Computed values

formula & space group & functional & calculated band-gap energy [eV] \\
\hline
MoAl & Cmmm & GGA-PBEsol & 0.00 \\